Simulation summary

At the r2SCAN level, ThCr2Si2-type SmIr2Si2 shows a one-dimensional r.m.s. amplitude of vibration of samarium atoms at 0 K of 0.032 Å, a one-dimensional r.m.s. amplitude of vibration of iridium atoms at 0 K of 0.027 Å and a one-dimensional r.m.s. amplitude of vibration of silicon atoms at 0 K of 0.043 Å.

According to r2SCAN+SOC, free holes in Bi4Ti3O12 (Cc, #9) (remark: The holes are so heavy that they may hop rather than move in bands, which the calculation assumes) has a S (600 K, doping 1e+18 cm⁻³) of 768 μV K⁻¹, a S (600 K, doping 1e+19 cm⁻³) of 570 μV K⁻¹, a S (600 K, doping 1e+20 cm⁻³) of 372 μV K⁻¹ and a S (600 K, doping 1e+21 cm⁻³) of 177 μV K⁻¹.

According to HSE06+SOC, n-type conduction in InBr3 (C2/m, #12) has a S (600 K, doping 1e+18 cm⁻³) of -529 μV K⁻¹, a S (600 K, doping 1e+19 cm⁻³) of -338 μV K⁻¹, a S (600 K, doping 1e+20 cm⁻³) of -192 μV K⁻¹ and a S (600 K, doping 1e+21 cm⁻³) of -86 μV K⁻¹.

At the r2SCAN+rVV10 level, SnTe2Se6 (C2/m, #12) shows an atomic volume of 27.4 Å³ per atom.